Simulation summary

rev-vdW-DF2 predicts that a single adatom of Ni on a one-layer-thick MoSe2 sheet (remark: the same calculation in r2SCAN+rVV10 missed its lab check on metal adatoms; the program warned about an electronic state) has an energy change on adsorbing an isolated atom on the surface (negative if bound) of -3.010 eV.
r²SCAN+rVV10 gives an isolated W atom adsorbed on Rh(111) covered by two pseudomorphic Ir overlayers (remark: this method missed its lab check on metal adatoms; the program warned about an electronic state; the slab's magnetism may be an artefact; the added element's arrangement is assumed) an energy change on adsorbing an isolated atom on the surface (negative if bound) of -6.671 eV.
r²SCAN+rVV10 gives a single Mo adatom on 1.5%-biaxially-tensile-strained monolayer WS2 (remark: this method missed its lab check on metal adatoms; the adatom is metastable, as it's lower once it enters or rearranges the surface; functionals disagree on its spin) an energy change on adsorbing an isolated atom on the surface (negative if bound) of -0.838 eV.
r²SCAN+rVV10 predicts that an individual N atom on the (100) surface of Al (remark: not checked against measurements) has an energy change on adsorbing an isolated atom on the surface (negative if bound) of -5.989 eV.
rev-vdW-DF2 predicts that an isolated Al atom adsorbed on the clean α-Al2O3(0001) surface (remark: the same calculation in r2SCAN+rVV10 missed its lab check on metal adatoms) has an energy change on adsorbing an isolated atom on the surface (negative if bound) of -2.624 eV.
RPBE predicts that a single In adatom on Mo(100) (remark: the same calculation in r2SCAN+rVV10 missed its lab check on metal adatoms) has an energy change on adsorbing an isolated atom on the surface (negative if bound) of -3.013 eV.
RPBE predicts that a single Al adatom on W(100) (remark: the same calculation in r2SCAN+rVV10 missed its lab check on metal adatoms) has an energy change on adsorbing an isolated atom on the surface (negative if bound) of -4.419 eV.
rev-vdW-DF2 gives a single H adatom on clean InP(110) (remark: not checked against measurements) an energy change on adsorbing an isolated atom on the surface (negative if bound) of -2.165 eV.
GGA-PBEsol predicts that a single Pt atom adsorbed on Cu(111) at a biaxial strain of −1.5% (remark: the same calculation in r2SCAN+rVV10 missed its lab check on metal adatoms) has an energy change on adsorbing an isolated atom on the surface (negative if bound) of -4.900 eV.